| Crystal | Symmetry | System | Theory | Result | experimental value |
|---|---|---|---|---|---|
| GaAl3O6 | R3 | +1.6% biaxial strain in the (0001) plane | GGA-PBE | lattice constant a 4.950 Å; c lattice constant 13.13 Å; ρ_calc 4.408 g/cm^3; mean nearest-neighbour distance 1.905 Å; shortest Al–neighbor distance in the first coordination shell 1.898 Å; maximum first-shell bond length around aluminum 2.018 Å | - |
| Cr8Fe15C6 | Fm-3m | - | GGA-PBE | formation energy per atom -0.01 eV/atom | - |
| copper tantalum sulfide CuTaS3 | Pnma | -1.5% [001] uniaxial strain | optB88-vdW | effective mass of electrons 0.84 m_e | - |
| ordered Al0.75In0.25P | P-43m | under biaxial strain of +1% in the (001) plane, other dimensions fixed | GGA-PBEsol | mean nearest-neighbour distance 2.411 Å; shortest Al–neighbor distance in the first coordination shell 2.394 Å; maximum first-shell bond length around aluminum 2.394 Å | - |
| rutile IrO2 | - | - | vdW-DF-cx | formation energy per atom -1.01 eV/atom | formation enthalpy -240.2 kJ/mol |
| Nb3W2Si3 | P63/mcm | - | MACE-MPA-0 (machine-learned potential) | B0 230 GPa | - |
| GeC5Si2 | Cm | +1% uniaxial strain along [100] | revPBE | calculated band gap Eg 1.22 eV | - |
| tungsten gallium aluminum carbide W4GaAlC2 | P-6m2 | +0.5% [0001] uniaxial strain | GGA-PBEsol | lattice constant a 2.997 Å; c lattice constant 13.48 Å; ρ_calc 13.56 g/cm^3; mean nearest-neighbour distance 2.277 Å; shortest W–neighbor distance in the first coordination shell 2.115 Å; maximum first-shell bond length around tungsten 2.115 Å | - |